DFT results

Compound; Symmetry; Case; Theory; Remark; Result
pristine TiN(100); -; "surface Ti atom (bonded to 5 N, and to O of the adsorbate; 0.1 Å below the adsorbate-free surface's top heavy atom; one of 2 alike) beside intact adsorbed tBuCOOH, adsorbate coverage of 0.86 per nm²"; r²SCAN on r²SCAN+rVV10 geometries; at best metastable, as a reacted form is lower; "ground-state QTAIM charge of Ti 1.87 e; Bader charge of Ti with the core hole (hole charge included) 1.49 e; spread of the Ti 2p3/2 initial-state shifts across like atoms (highest minus lowest) 0.21 eV"
clean C54-TiSi2(001); -; "surface Ti atom (bonded to H and 8 Si, and to As of the adsorbate; level with the adsorbate-free surface's top heavy atom) beside reacted AsH3 (split into AsH2 (on Si and Ti) and H (on Si and Ti)), adsorbate coverage of 0.64 per nm²"; r²SCAN on r²SCAN+rVV10 geometries; "the thin slab distorts; the surface is metastable, as it has a lower form; other products may be lower"; "ground-state QTAIM charge of Ti 1.29 e; Bader charge of Ti with the core hole (hole charge included) 0.88 e"
hydroxyl-covered anatase TiO2(001) with a terminal OH density of 4.7 × 10¹⁴ cm⁻²; -; "surface Ti atom (bonded to 4 O, and to S of the adsorbate; 1.5 Å below the adsorbate-free surface's top heavy atom) beside the adsorbed product of the step OH* + EtSH → SEt* + H2O, adsorbate coverage of 0.78 per nm²"; r²SCAN on r²SCAN+rVV10 geometries; "the real surface's full reconstruction is left out; the product may have lower forms"; "ground-state QTAIM charge of Ti 2.17 e; Bader charge of Ti with the core hole (hole charge included) 1.93 e"
one Ti atom on free-standing monolayer 1H-WSe2 with two neighbouring empty Se columns; -; where it lands; r²SCAN+rVV10; -; "net Bader charge of Ti 1.13 e; local magnetic moment on the Ti atom from Hirshfeld partitioning 0.85 Bohr magnetons; total spin magnetic moment 2 Bohr magnetons; shortest Ti-W distance 2.56 Å; shortest Ti-Se distance 2.65 Å"
monoclinic HfO2(010) between TiN(001) electrodes with 3.7 more O per nm²; -; "Ti atom (bonded to 5 N at 1.94 to 2.15 Å; 2.3 Å from the defect's centre; in the electrode's outer plane) at an O vacancy (2.0 Å into the monoclinic HfO2(010) from the electrode's outer plane) in a stack"; r2SCAN; "one small model of the interface; a lower structure may be missing"; ground-state QTAIM charge of Ti 1.83 e
molybdenum; Im-3m; Ti on a lattice site (TiMo), supercell size: 108 sites; r2SCAN; -; "Ti Bader charge 1.21 e; minimum Ti-Mo distance 2.75 Å; off-center displacement of Ti 0.00 Å; coordination number of Ti 8; relaxation volume ΔV_rel -0.2 Å3; mean diagonal elastic dipole component (P_11 + P_22 + P_33)/3 -0.3 eV"
Ru; P63/mmc; Ti on Ru's site at the top of the slip by 1/3[1-100] on (0001); r2SCAN; -; "Q_Bader(Ti), site nearest the fault plane 1.45 e; nearest-neighbor distance of Ti on the site nearest the fault plane 2.635 Å; QTAIM charge of Ti at a site remote from the fault 1.45 e; nearest-neighbor distance of Ti far from the fault 2.66 Å; relaxation volume far from the fault 1.8 Å3"
a-SiO2 between two TiN(001) contacts (1.7 extra O/nm²); -; "Ti atom (bonded to 5 N at 2.02 to 2.15 Å and 1 O at 2.49 Å; in the electrode's outer plane) in a stack"; r2SCAN; one small model of the interface; ground-state QTAIM charge of Ti 1.91 e
single Ti adatom on freestanding graphene with a four-atom hole (one C and its three neighbours) passivated by one H per rim atom (6 rim atoms); -; at the relaxed adatom position; r²SCAN+rVV10; -; "net Bader charge of Ti 1.30 e; local magnetic moment on the Ti atom from Hirshfeld partitioning 1.32 Bohr magnetons; total spin magnetic moment 2 Bohr magnetons; shortest Ti-C distance 2.08 Å"
ruthenium monoaluminide; Pm-3m; Ti_Ru at the (112) APB, shift vector 1/2[11-1], laterally offset from the ideal fault structure; r2SCAN; -; "Q_Bader(Ti), site nearest the fault plane 1.27 e; nearest-neighbor distance of Ti on the site nearest the fault plane 2.446 Å; QTAIM charge of Ti at a site remote from the fault 1.23 e; nearest-neighbor distance of Ti far from the fault 2.709 Å; relaxation volume far from the fault 5.0 Å3"
Ti_i in amorphous W2C; -; optimized from starting points in the largest free-volume pockets, avg. over sites; r2SCAN; a learned potential made the glass; "net Bader charge on Ti in the relaxed resting position 1.41 e; volume assigned to titanium at rest by Bader partitioning of the charge density 8.8 Å3; magnetic moment of Ti at rest 0.0 Bohr magnetons; distance from Ti to its nearest neighbor at rest 2.10 Å"
(0001) surface of β-Si3N4 with NH2 and NH coverages of 6.0 and 6.0 nm⁻²; -; "Ti atom (in C6H18N3Ti; bonded to 3 N, and to N of the surface) of the adsorbed product of the step N-H* + Ti(NMe2)4 → N-Ti(NMe2)3* + HNMe2, adsorbate coverage of 0.67 per nm²"; r²SCAN on r²SCAN+rVV10 geometries; the product may have lower forms; ground-state QTAIM charge of Ti 2.05 e